Computed values

Se$_{5}$Zr [Cmcm] / r²SCAN+D3(BJ) / lattice parameter a: 3.705 Å / b lattice parameter: 13.78 Å / unit cell dimension c: 12.34 Å / D$_{calc}$: 5.125 g/cm^3 / mean distance to the closest neighbouring atom: 2.542 Å / average distance between Zr and its 8 nearest neighbours: 2.740 Å
Fe$_{2}$Ge$_{3}$Mn$_{3}$ [Fmmm] / DFT (PBEsol) / mean atomic volume: 11.4 Å^3/atom
Ba$_{3}$Sr [P-6m2], point defect Cs$_{\mathrm{Ba}}$ (next to 12 Ba), 1 of 27 replaced / r2SCAN meta-GGA / N(E) within ~0.4 eV of E$_{F}$: 1.685 states/eV per atom
MoSiV$_{2}$ [P4$_{2}$/mmc] / DFT (PBEsol) / B$_{0}$: 230 GPa